We ran BEEF-vdW against the same mixture relaxed again on Zr2FeH5 (space group P4/ncc) (compare: mixture) and found that its formation energy from competing phases (BEEF-vdW) is 50 meV per atom.
When intermetallic Mg₂Ni₃Pt (space group P6₃/mmc) (compare: mixture) is calculated with BEEF-vdW against the same mixture relaxed again, the formation energy from competing phases (BEEF-vdW) is 32 meV per atom.
We ran BEEF-vdW against the same mixture relaxed again on Hf₂Ga₄Sc₃NaN₁₀ (space group R3m) (compare: mixture) and found that its formation energy from competing phases (BEEF-vdW) is 26 meV per atom.
We ran BEEF-vdW against the same mixture relaxed again on Tm3Ni6Ge2 (space group Im-3m) (compare: mixture) and found that its formation energy from competing phases (BEEF-vdW) is 15 meV per atom.
We ran BEEF-vdW against the same mixture relaxed again on Sm12ScPd11AgSn11 (space group Amm2) (compare: mixture) and found that its formation energy from competing phases (BEEF-vdW) is 12 meV per atom.
When intermetallic Na₄Pt₇Ga₆ (space group Im3̄m) (compare: mixture) is calculated with BEEF-vdW against the same mixture, the formation energy from competing phases (BEEF-vdW) is 35 meV per atom.
We ran BEEF-vdW against the same mixture relaxed again on CdSn4Te5 (space group I4/m) (compare: mixture) and found that its formation energy from competing phases (BEEF-vdW) is 37 meV per atom.
When intermetallic AuZnAl (space group F4̄3m) (compare: mixture) is calculated with BEEF-vdW against the same mixture relaxed again, the formation energy from competing phases (BEEF-vdW) is 36 meV per atom.